Computed values

crystal, space group, system, theory, remark, result
one K atom on free-standing monolayer 1H-WS2 with a vacancy of one W and three of its S neighbours (cut from the upper face), -, -, r2SCAN+rVV10, not checked against measurements, "penetration barrier from above, relative to the landing site 3.45 eV; permeation barrier through the sheet from the lower side, relative to the adsorption site where the atom lands 3.45 eV"
hexagonal C, "P6₃/mmc, No. 194", "graphite-type, tensile axis ∥ [21̄1̄0], all other σij = 0", r2SCAN+rVV10, -, transverse strain perpendicular to the loading direction and to [0001] at 15% tensile strain -1.9 %; transverse strain perpendicular to the loading direction and to [0001] at 17.5% tensile strain -2.1 %; transverse strain perpendicular to the loading direction and to [0001] at 18.8% tensile strain -2.1 %; transverse strain perpendicular to the loading direction and to [0001] at 19.4% tensile strain -2.2 %; transverse strain perpendicular to the loading direction and to [0001] at 20% tensile strain -2.2 %; transverse strain perpendicular to the loading direction and to [0001] at 22.5% tensile strain -2.3 %
the gas-phase addition MoO2Cl2 + HI → MoO(OH)Cl2I, -, -, PBE0-D3(BJ)//ωB97X-D3(BJ), not checked against measurements, heat of reaction ΔH at 298 K -5.6 kJ/mol
Th at the Ir(111)/TiN(111) coincidence interface with Ti-terminated TiN, -, "Γ = 1/1.02 atoms/nm², 16:13 interface supercell, twisted by 13.9°, TiN lattice strained 0.8% and 0.8%", RPBE, "the same calculation in r2SCAN missed its lab check; an idealized interface, with no sites tried inside the TiN; the conductor would break within itself first", "Rice-Wang embrittlement energy per solute atom, signed negative for embrittlers and positive for cohesion enhancers, solute ending up on the Ir fracture surface -3.24 eV"
surface decomposition of SiCl₃F* to SiCl₂F* + Cl* on the Si termination of tetragonal-phase WSi₂(112), -, -, r2SCAN+rVV10//rev-vdW-DF2, not checked against measurements, ΔE of reaction with adsorbates at infinite separation -1.51 eV
2H-stacked MoS₂ (P63/mmc) in which niobium substitutes for 4.17% of the molybdenum atoms (impurity density 7.7×10²⁰ cm⁻³), -, "layered bulk, periodic dopants (q = 0), undoped r2SCAN+rVV10 cell, w/o SOC", r2SCAN on r2SCAN+rVV10 geometries, the same calculation in HSE06 missed its lab check, hole optical mass 0.884 m0; unscreened free-carrier plasma energy 1.09 eV
In3AlAs4, P-43m, "Fe on In's site, an ordered alloy", HSE06, this method missed its lab check, maximum stable charge state 0.00 e; lowest stable net charge -1 e
non-crystalline HfOF₂, -, "reaction Hf* + 4 F* + 3 SiBr4(g) → Hf vacancy + HfFBr3(g) + 3 SiFBr3(g) at a top Hf atom (originally bonded to 6 F), in-plane supercell area: 1.39 nm2", rev-vdW-DF2//r2SCAN+rVV10, r2SCAN+rVV10 missed its lab check on which materials etch; one site of one small amorphous model, overall reaction energy per atom removed 1.47 eV
"conversion of surface-bound cyclo[C(CHCH₃)CHCHCHCH] to cyclo[C(CHCH₂)CHCHCHCH] by O adatoms, with OH* as co-product, on Ni(111)", -, -, optB88-vdW//rev-vdW-DF2, the same calculation in rev-vdW-DF2 missed its lab check, barrier height from the separately adsorbed reactants 1.29 eV
SiF₄ on hydroxylated monoclinic HfO₂(1̄11) with 2.3 terminal and 2.3 bridging OH per nm², -, "not dissociated, surface concentration 0.76E14 cm-2", r2SCAN+rVV10, not checked against measurements, "E_slab+ads − E_slab − E_ads,free -2.29 eV"
gaseous Hf(MeCp)⁺, -, "singlet, cation of: (methylcyclopentadienyl)hafnium", ωB97X-D3(BJ), a ground state's spin is unsure, q_Hirshfeld(Hf) 0.74 e; net Hirshfeld charge on the C₅H₄Me ligand 0.26 e
amorphous In-Ga-Zn oxide (In:Ga:Zn = 2:1:1), -, "O atom (neighbours Zn at 1.90 Å (which has 4 O), Zn at 2.01 Å (4 O), In at 2.17 Å (5 O), In at 2.25 Å (5 O); 2.56 Å from the defect) at an O vacancy holding two H (charge 0; as two H on metals; the missing O was bonded to 1 In, 1 Ga and 2 Zn; nearest metals In at 1.9 Å, Ga at 2.0 Å, Zn at 2.1 Å, Zn at 2.2 Å and Zn at 3.6 Å)", r2SCAN ΔSCF, not checked against measurements; a learned potential made the glass, oxygen 1s core-level binding energy minus its mean value in the film without defects 0.12 eV
wurtzite Al0.67Sc0.33N with Ti on 12.5% of the cation sites and compensating vacancies on 4.17% of the cation sites, -, "stress-free, one quasi-random Al24Sc16Ti6N48 cell", r2SCAN+rVV10, -, "volumetric mass density 3.475 g cm⁻³; effective frequency of polar phonons polarised perpendicular to c 600 cm-1; ω_eff,∥ of the polar phonons (∥ c) 392 cm-1"
"slab model of the orthorhombic Pbcn ZrO₂ (111) surface (free-standing, 4 cation layers)", -, "indices in the a, b, c = 5.0, 5.6, 5.2 Å setting, adsorbate-free", LDA on r2SCAN+rVV10 geometries, not checked against measurements; the Pbcn crystal isn't quite a minimum; it may have no barrier to the lower form; only metastable, surface formation energy (mean of both faces) 1.46 J/m²; E − E(bulk monoclinic P21/c) 745.5 meV per cation; absolute difference in E_vac between the top and bottom surfaces 0.00 eV
reaction Co(SiCl₃)(CO)₄(g) + e⁻ → Co(CO)₄(g) + SiCl₃⁻(g), -, -, B2GP-PLYP-D3(BJ)//ωB97X-D3(BJ), not checked against measurements; the double hybrid and the other functionals disagree; spin-contaminated, thermodynamic threshold (T = 0 K) 1.53 eV
protolytic elimination of CH₄ from Al(CH₃)₃ + HI to form Al(CH₃)₂I in the gas phase, -, -, ωB97X-D3(BJ), -, d(Al–I) of the new bond in the first product 2.47 Å; MBO(Al–I) for the new bond in the first product 1.13; Hirshfeld partial charge on the Al atom of the first product 0.53 e; r_H–C (new bond in product 2) 1.10 Å; Mayer bond order of the new H-C bond in the second product 1.00